First-principles data

With DFT-HSE06, we obtain for CV2 (Pbcn) a N(E) within ~0.4 eV of E<sub>F</sub> of 0.361 states/eV per atom.

Calculations on the (10-10) surface of Pd<sub>3</sub>Ni<sub>3</sub>Ge<sub>2</sub>Si (P-62m, #189) (21.5 Å thick film) with DFT-HSE06 yield a calculated bandgap of 0.0 eV.

Calculations on antimony replacing sulfur (Sb<sub>S</sub>) in CsAuS (Cmcm, #63) (on 1 of 8 sublattice sites) with TASK yield a net μ<sub>spin</sub> per cell of 0.998 μ_B and a maximum atom-resolved spin moment of 0.322 μ_B.

Calculations on bromine replacing oxygen (Br<sub>O</sub>) in gamma-Mg<sub>2</sub>GeO<sub>4</sub> (on 1 of 32 sublattice sites) with DD-RSH-CAM yield a calculated E<sub>gap</sub> (HOMO-LUMO) of 3.008 eV, a net μ<sub>spin</sub> per cell of 1 μ_B and a maximum atom-resolved spin moment of 0.300 μ_B.

Calculations on LaFeCoB<sub>2</sub> (I-4m2, #119) with DFT-r2SCAN yield a single-crystal elastic constant C44 of 47.66 GPa, an isotropic Poisson ratio (VRH) of 0.269, a longitudinal wave speed c<sub>L</sub> in a polycrystal of 5.950 km/s, an aggregate shear-wave velocity V<sub>S</sub> of 3.344 km/s and a Debye temperature from elastic constants of 466.5 K.

Calculations on the (001) surface of CoS<sub>2</sub>Cl<sub>2</sub> (C2/m, #12) (20.9 Å thick film) with DFT-r2SCAN (remark: doubtful: a missing or small moment may come from starting with too little spin, or none) yield an E<sub>vac</sub> − E<sub>F</sub> of 6.0 eV.

With vdW-DF, we obtain for a neutral B interstitial in Zr2TaNbN4 (P3m1) (32-atom cell) a N(E) within ~0.4 eV of E<sub>F</sub> of 0.312 states/eV per atom.

With r²SCAN+D3(BJ), we obtain for TaSe<sub>2</sub> (Cm, #8) a N(E) within ~0.4 eV of E<sub>F</sub> of 0.628 states/eV per atom.

With DFT-PBEsol, we obtain for LiIrF6 (R-3) a N(E) within ~0.4 eV of E<sub>F</sub> of 0.518 states/eV per atom, a spin polarisation of the electronic states near the Fermi level of -90.82 % and a maximum atom-resolved spin moment of 0.983 μ_B.

Calculations on the (10-10) surface of IrRh<sub>2</sub>CoAl<sub>4</sub> (R-3m, #166) (6.0 Å thick film) with DFT-r2SCAN yield a N(E) within ~0.2 eV of E<sub>F</sub> of 0.333 states/eV per atom, a spin polarisation of the electronic states near the Fermi level of -22.24 % and a maximum atom-resolved spin moment of 1.427 μ_B.

Calculations on GeSiC (Cm) with DFT-r2SCAN yield a N(E) within ~0.2 eV of E<sub>F</sub> of 0.089 states/eV per atom.

Calculations on PdSeI<sub>2</sub> (P-1, #2) with DFT-PBEsol (remark: without LO-TO splitting) yield a highest phonon wavenumber at q = 0 (without LO–TO splitting) of 236 cm⁻¹.